HfO₂(1̄11) (monoclinic, hydroxylated, 2.3 terminal OH nm⁻² + 2.3 bridging OH nm⁻²), Hf atom (in C8H13HfO; bonded to O and 6 C, and to 2 O of the surface) of the adsorbed product of the step O-H* + Hf(MeCp)2Me(OMe) → O-Hf(MeCp)Me(OMe)* + MeCpH, surface coverage 0.76 nm⁻² / HSE06 ΔSCF on r2SCAN+rVV10 geometries (remark: its lab check passed, but had no case like this; the product may have lower forms; less sure for a transition metal in a compound) / XPS chemical shift of Hf 4f7/2 from the substrate component -0.36 eV